PBEsol on HSE06 geometries predicts that the complex formed by an O monovacancy and a substitutional Zr impurity at the Si site in α-quartz silica (charge -1, spin 1/2, about C1 symmetry, nucleus: O with 2 Si at 1.60 to 1.62 Å, 3.63 Å from the atom with the most spin) has a ¹⁷O A<sub>iso</sub> of -9.70 MHz, a ¹⁷O anisotropic HFCC A<sub>aniso</sub> (A∥ = A<sub>iso</sub> + 2A_aniso) of -0.67 MHz, a ¹⁷O quadrupolar coupling constant C<sub>Q</sub> of -5.11 MHz and a spin-up minus spin-down electron count in the atom's Voronoi cell of 0.026 electrons.
DD-PBE0 on HSE06 geometries gives Mn on Hf's site in monoclinic HfO2 [P21/c] (charge +2, spin 5/2, about C1 symmetry, nucleus: O with 3 Hf at 2.14 to 2.20 Å, 2.92 Å from the atom with the most spin) a ¹⁷O A<sub>iso</sub> of -9.27 MHz, a ¹⁷O anisotropic HFCC A<sub>aniso</sub> (A∥ = A<sub>iso</sub> + 2A_aniso) of -23.6 MHz, a ¹⁷O quadrupolar coupling constant C<sub>Q</sub> of -12.3 MHz and a spin-up minus spin-down electron count in the atom's Voronoi cell of 0.751 electrons.